Simulation summary

According to DFT (LDA), Hf₃ZrTi₅ (space group P-62m, #189) has a magnetization M of 0.00 Bohr magnetons per atom.